First-principles data

According to DFT-PBEsol, a HfTiO₄(001) slab [P4̄2₁m] (12.3 Å thin film) has an EA of 2.74 eV.

According to DFT (LDA), a hexagonal ZnSe(112̄0) slab (8.1 Å thin film) has an EA of 3.67 eV. In experiments on ZnSe (F-43m), the electron affinity is 3.9 eV.

According to HSE06@PBE, a β-Si₃N₄(0001) slab [P6₃/m] (4.4 Å thin film) has an EA of 4.08 eV. Measurements on Si3N4 (amorphous) find an electron affinity of 2.1 eV.

According to PBE+D3, a 2D sheet of BiSbSe₃ [R3m] (1L nanosheet) (remark: doubtful) has an EA of 4.89 eV.

According to DFT-PBEsol, a LiScS₂(112̄0) slab [R3̄m] (5.5 Å thin film) has an EA of 3.91 eV.

According to DFT-PBE, a Li₂HCl(112̄0) slab [R3̄m] (5.0 Å thin film) has an EA of 1.77 eV.

At the DFT-r2SCAN level, the (110) surface of chalcopyrite CdGeAs2 [I-42d] (4.2 Å film) shows an EA of 4.40 eV.

According to WC, a slab cut parallel to the (010) plane of InGaN₂ (ca. 12 Å thick, in the ordered crystal's own setting) has an EA of 4.61 eV.

At the rSCAN level, a 2D sheet of InGaSSe [R3m] (1L nanosheet) shows an EA of 4.41 eV.

According to rSCAN, an Al₂NP(112̄0) slab [R3m] (8.6 Å thin film) has an EA of 4.24 eV.

According to DFT-PBE, a Li₄GeSiS₆(010) slab [Cm] (5.9 Å thin film) has an EA of 3.35 eV.

At the HSE06@PBE level, a PbSnS₂(101̄0) slab [R3̄m] (8.3 Å thin film) shows an EA of 3.92 eV.